With HSE06+D3(BJ), we obtain for Pt3S2Se4 (#8) (remark: doubtful: it includes the strain energy of another functional's geometry) a formation energy of -0.46 eV per atom.

Calculations on Mn3Sn2Al (#65) with r2SCAN+rVV10 (remark: not the ground state) yield a formation energy of -0.03 eV per atom.

With LDA, we obtain for AuAg (#187) a formation energy of -0.03 eV per atom. As measured, Ag0.5Au0.5 (alloy, Fm-3m) has a formation enthalpy of -0.95 kcal/mol (solid solution).

With HSE, we obtain for ZrWN (Imma) a formation energy of -0.66 eV per atom.

Calculations on B6SbP5 (#157) with GGA-PBEsol yield a formation energy of -0.26 eV per atom.

Calculations on Sc3Br2ClI6 (#8) with r²SCAN (remark: doubtful: it includes the strain energy of another functional's geometry) yield a formation energy of -1.62 eV per atom.

With revTPSS, we obtain for MgPdCuGa (#216) a formation energy of -0.43 eV per atom.

Calculations on Cd2Cu2SiGe (#187) with r²SCAN (remark: doubtful: it relaxed to a cell whose proportions differ from the given one's by over 8%) yield a formation energy of 0.24 eV per atom.

Calculations on Ga3N2P (I-4m2) with vdW-DF-cx yield a formation energy of -0.37 eV per atom.

With revTPSS, we obtain for Mg5CdTe2SSe3 (#25) (remark: doubtful: it includes the strain energy of another functional's geometry) a formation energy of -1.07 eV per atom.

With PET-OMat-S+D3(BJ) (machine-learned potential), we obtain for Hg4STeSe2 (#8) a formation energy of -0.13 eV per atom.

Calculations on Hf6W3Pd2Au (#65) with r²SCAN yield a formation energy of -0.33 eV per atom.

Calculations on Mg4RhAg (P4/mmm) with WC yield a formation energy of -0.29 eV per atom.

With SCAN+rVV10, we obtain for InGa2B2As5 (R3m) a formation energy of 0.03 eV per atom.

With GGA-PBEsol, we obtain for In4Al3P6Sb (#8) a formation energy of -0.30 eV per atom.

With PET-OMAD-S (machine-learned potential), we obtain for chalcopyrite LiInTe2 (I-42d) a formation energy of -0.58 eV per atom.

With LDA, we obtain for ordered In0.6Al0.4As (#44) (remark: doubtful: it includes the strain energy of another functional's geometry) a formation energy of -0.31 eV per atom.

Calculations on Hf3ZrCN3 (#47) with r2SCAN+SOC yield a formation energy of -1.75 eV per atom.

With MACE-MPA-0 (machine-learned potential), we obtain for CaHfO3 (calcium hafnate) (#161) a formation energy of -3.55 eV per atom. As measured, CaHfO3 (Pnma) has a formation enthalpy of -433 kcal/mol, or -3.755 eV/atom (298 K).

With LDA, we obtain for AgLa2C3O9F (#187) a formation energy of -2.43 eV per atom.

Calculations on V4C2PS (#187) with r²SCAN yield a formation energy of -0.84 eV per atom.

Calculations on NbNi2 (#63) with HSE (remark: doubtful: it includes the strain energy of another functional's geometry) yield a formation energy of -0.21 eV per atom.

With GGA-PBEsol, we obtain for NaPbIrH6 (#216) a formation energy of -0.20 eV per atom.

Calculations on LaAgZnSb2 (#156) with r²SCAN yield a formation energy of -0.62 eV per atom.